Simulation summary

[optB88-vdW//r²SCAN+rVV10] bare ruthenium(0001), tricarbonyl(trimethylenemethane)ruthenium adsorbed on a full inhibitor layer of aniline (bound by aniline → C6H6N* + ½ H2; 1.9 per nm²), less one molecule per cell,, 1.57 nm² supercell (remark: not checked against measurements): adsorption energy for molecular (undissociated) adsorption, negative if favorable = -3.19 eV
[optB88-vdW//r²SCAN+rVV10] bare Mo(110), bis(ethylcyclopentadienyl)ruthenium adsorbed on a full inhibitor layer of trimethoxy(propyl)silane (bound by Si(nPr)(OMe)3 → SiC5H13O2* + CH2O* + ½ H2; 2.0 per nm²), less one molecule per cell,, 1.54 nm² cell (remark: not checked against measurements): adsorption energy for molecular (undissociated) adsorption, negative if favorable = -1.78 eV
[optB88-vdW//r²SCAN+rVV10] amorphous SiO2 with 4.1 OH/nm², tetrakis(dimethylamido)molybdenum adsorbed on a full inhibitor layer of (dimethylamino)trimethylsilane (bound by SiMe3(NMe2) + H* → SiC3H9* + C2H7N; 2.8 per nm²), less one molecule per cell,, 1.45 nm² supercell (remark: not checked against measurements; one patch of a glass that a learned potential made; the slab has a lower form): adsorption energy for molecular (undissociated) adsorption, negative if favorable = -0.95 eV
[optB88-vdW//r²SCAN+rVV10] amorphous Al2O3 with 7.2 OH/nm², pentanenitrile adsorbed, 1.11 nm² supercell (remark: not checked against measurements; one patch of a glass that a learned potential made; the slab has a lower form): adsorption energy for molecular (undissociated) adsorption, negative if favorable = -1.28 eV
[ωB97M-V//r²SCAN+rVV10] amorphous HfO2 with 6.7 OH/nm², methoxo(methyl)bis(methylcyclopentadienyl)hafnium adsorbed on a full inhibitor layer of aniline (bound by aniline + OH* → C6H6N* + H2O; 4.2 per nm²), less one molecule per cell,, 1.19 nm² supercell (remark: not checked against measurements; one patch of a glass that a learned potential made): adsorption energy for molecular (undissociated) adsorption, negative if favorable = -1.11 eV
[optB88-vdW//r²SCAN+rVV10] amorphous Si3N4 with surface densities of 4.3 NH2 and 4.3 NH per nm², RuO4 adsorbed on a full inhibitor layer of hexafluoroacetylacetone (enol) (bound by Hhfac + NH2* → C5HO2F6* + NH3; 1.7 per nm²), 1.16 nm² supercell (remark: not checked against measurements; one patch of a glass that a learned potential made; the slab has a lower form): adsorption energy for molecular (undissociated) adsorption, negative if favorable = -0.56 eV
[r²SCAN+rVV10] bare tungsten(110), MoOF4 adsorbed on a full inhibitor layer of butanethiol (bound by BuSH → C4H9* + S* + ½ H2; 2.7 per nm²), less one molecule per cell,, 1.48 nm² supercell (remark: not checked against measurements): adsorption energy for molecular (undissociated) adsorption, negative if favorable = -4.06 eV
[optB88-vdW//r²SCAN+rVV10] bare TiN(100), MoOCl4 adsorbed, 1.16 nm² cell (remark: not checked against measurements; the adsorbed molecule has a nearly broken bond): adsorption energy for molecular (undissociated) adsorption, negative if favorable = -5.32 eV
[r²SCAN+rVV10] bare copper(111), HfCl4 adsorbed on a full inhibitor layer of acetylacetone (enol) (bound by Hacac → C5H7O2* + ½ H2; 2.7 per nm²), less one molecule per cell,, 1.48 nm² supercell (remark: not checked against measurements; its electronic state is in doubt; the inhibitors move aside, over an unknown barrier): adsorption energy for molecular (undissociated) adsorption, negative if favorable = -2.30 eV
[rev-vdW-DF2//r²SCAN+rVV10] hydroxylated ZrO2(-111) in the monoclinic phase, with 4.5 bridging OH/nm², MoCl5 adsorbed on a full inhibitor layer of acetylacetone (enol) (bound by Hacac + OH* → C5H7O2* + H2O; 3.0 per nm²), less one molecule per cell,, 1.33 nm² supercell (remark: not checked against measurements; the reference layer relaxed to a lower form): adsorption energy for molecular (undissociated) adsorption, negative if favorable = -0.66 eV